According to derived from harmonic phonons (r2SCAN+U, with PBEsol+U's Born charges), hureaulite (Mn<sub>5</sub>(HPO<sub>4</sub>)<sub>2</sub>(PO<sub>4</sub>)<sub>2</sub>·4H<sub>2</sub>O) has a harmonic heat capacity per volume at 298 K by r2SCAN+U of 2.45 MJ/(m³·K).
At the derived from harmonic phonons (r2SCAN+U, with PBEsol+U's Born charges) level, Li<sub>6</sub>NiCo<sub>2</sub>O<sub>6</sub>F<sub>3</sub> (space group C2/m) shows a harmonic heat capacity per volume at 298 K by r2SCAN+U of 3.84 MJ/(m³·K).
At the derived from harmonic phonons (r2SCAN+U, with PBEsol+U's Born charges) level, ilmenite-type NiMnO<sub>3</sub> shows a harmonic heat capacity per volume at 298 K by r2SCAN+U of 3.13 MJ/(m³·K).
According to derived from harmonic phonons (r2SCAN+U, with PBE+U's Born charges), alpha-Sr2VO4 (space group I4/mmm) has a harmonic heat capacity per volume at 298 K by r2SCAN+U of 2.54 MJ/(m³·K).
According to derived from harmonic phonons (r2SCAN+U, with PBEsol+U's Born charges), LaCrF<sub>6</sub> (space group R-3) has a harmonic heat capacity per volume at 298 K by r2SCAN+U of 2.91 MJ/(m³·K).
At the r2SCAN+U level, Li<sub>3</sub>WO<sub>4</sub> (space group P-1) shows a harmonic heat capacity per volume at 298 K by r2SCAN+U of 3.41 MJ/(m³·K).
According to derived from harmonic phonons (r2SCAN+U, with PBE+U's Born charges), gamma-LiFeO<sub>2</sub> has a harmonic heat capacity per volume at 298 K by r2SCAN+U of 3.55 MJ/(m³·K).
According to derived from harmonic phonons (r2SCAN+U, with PBEsol+U's Born charges), Ni3MnO4 (space group R-3m) has a harmonic heat capacity per volume at 298 K by r2SCAN+U of 3.55 MJ/(m³·K).